With vdW-DF2, we obtain for cubic ordered Hf0.5Ti0.5Ni2 (space group F-43m, no. 216) (remark: doubtful: it includes the strain energy of another functional's geometry) a formation enthalpy of -0.34 eV atom⁻¹.
Calculations on monoclinic MgZnGe2As4 (space group Pc, no. 7) with PET-OMat-S (machine-learned potential) yield a formation enthalpy of -0.20 eV atom⁻¹.
With LDA, we obtain for hexagonal NaCuS (space group P-6m2, no. 187) a formation enthalpy of -0.74 eV atom⁻¹.
Calculations on rhombohedral InAl4P3N2 (space group R3m, no. 160) with r²SCAN yield a formation enthalpy of -0.52 eV atom⁻¹.
With r²SCAN, we obtain for Ru3Pd3Ge2Si (space group Amm2) a formation enthalpy of -0.26 eV atom⁻¹.
Calculations on trigonal ZrW3S7Se (space group P3m1, no. 156) with optB88-vdW yield a formation enthalpy of -0.94 eV atom⁻¹.
Calculations on monoclinic Pb2ZnSnSe4 (space group P2/m, no. 10) with MACE-MPA-0 (machine-learned potential) yield a formation enthalpy of -0.46 eV atom⁻¹.
With r²SCAN, we obtain for rhombohedral Fe2BiNbO6 (space group R3, no. 146) (remark: doubtful: it includes the strain energy of another functional's geometry) a formation enthalpy of -1.79 eV atom⁻¹.
Calculations on monoclinic CuNiGe3O8 (space group Cm, no. 8) with r²SCAN yield a formation enthalpy of -1.49 eV atom⁻¹.
Calculations on trigonal MgYIr2Ga2 (space group P-3m1, no. 164) with SevenNet-0 (machine-learned potential) yield a formation enthalpy of -0.65 eV atom⁻¹.
With N12, we obtain for orthorhombic In2Ga2AsSb3 (space group Pmm2, no. 25) a formation enthalpy of -0.10 eV atom⁻¹.
With MS-B86bl, we obtain for orthorhombic La6SnPbO4 (space group Cmmm, no. 65) (remark: doubtful: it includes the strain energy of another functional's geometry) a formation enthalpy of -2.16 eV atom⁻¹.
With AM05, we obtain for tetragonal Sc3NiAu2 (space group P4/mmm, no. 123) (remark: doubtful: it includes the strain energy of another functional's geometry) a formation enthalpy of -0.68 eV atom⁻¹.
Calculations on orthorhombic Cd5S3SeTe (space group Imm2, no. 44) with PBEsol yield a formation enthalpy of -0.56 eV atom⁻¹.
With MS0, we obtain for orthorhombic Cu2MgTiS2Se2 (space group Fmm2, no. 42) (remark: doubtful: it includes the strain energy of another functional's geometry) a formation enthalpy of -0.84 eV atom⁻¹.
With HSE06, we obtain for ScPd5S (space group P4/mmm) a formation enthalpy of -0.77 eV atom⁻¹.
With r²SCAN, we obtain for monoclinic K2HgSiS2Se2 (space group C2, no. 5) a formation enthalpy of -0.94 eV atom⁻¹.
Calculations on NbAl (space group Cm) with r²SCAN+rVV10 (remark: doubtful: it includes the strain energy of another functional's geometry) yield a formation enthalpy of -0.30 eV atom⁻¹.
With r²SCAN, we obtain for tetragonal ZrTiZn (space group P4/mmm, no. 123) a formation enthalpy of -0.17 eV atom⁻¹.
Calculations on tetragonal MgBeSi2As4 (space group I-4, no. 82) with BEEF-vdW yield a formation enthalpy of -0.20 eV atom⁻¹.
Calculations on tetragonal Cd2SnGeP4 (space group I-4, no. 82) with r²SCAN yield a formation enthalpy of -0.17 eV atom⁻¹.
With PBEsol, we obtain for Pb4CdS5 (space group I4) a formation enthalpy of -0.55 eV atom⁻¹.
Calculations on HfZrSi2As2 (space group P4mm) with SevenNet-l3i5 (machine-learned potential) yield a formation enthalpy of -0.79 eV atom⁻¹.
Calculations on tetragonal GaAl2P2Sb (space group I-4m2, no. 119) with vdW-DF-cx yield a formation enthalpy of -0.32 eV atom⁻¹.